Computed values

| Formula | Symmetry | Case | Theory | Remark | Result | experiment |
|---|---|---|---|---|---|---|
| intermetallic Ta2AgAl5 | P4/mmm | platinum replacing silver, substituted fraction x = 1/4 | r2SCAN meta-GGA | - | electronic DOS in a window of about ±0.4 eV centered on the Fermi energy 0.428 states/eV per atom | - |
| baddeleyite-type TiO2 | P21/c | (001) surface, 4.9 Å film | r2SCAN meta-GGA | doubtful: it includes the strain energy of another functional's geometry | E_surf 0.9 J/m2 | TiO2 (rutile, P42/mnm): mean surface energy = 2.2 J/m² (calorimetry) |
| TiNbSi2 | Immm | - | vdW-DF2 | - | electronic DOS in a window of about ±0.2 eV centered on the Fermi energy 0.483 states/eV per atom; avg. Fermi velocity v_F 5.420 10⁵ m/s | - |
| Ge5Si | R3 | arsenic replacing silicon (site 2 of 2), substituted fraction x = 1/4 | r2SCAN meta-GGA | doubtful: it includes the strain energy of another functional's geometry | substitution energy 0.4 eV | - |